{"compound": "ZnSeF", "space_group": "C2, #5", "system": "ε_biax = +2.4% in the (001) plane", "method": "MACE-MPA-0+D3(BJ) (machine-learned potential)", "lowest optical phonon at the zone centre (negative if imaginary) [cm⁻¹]": 75.08}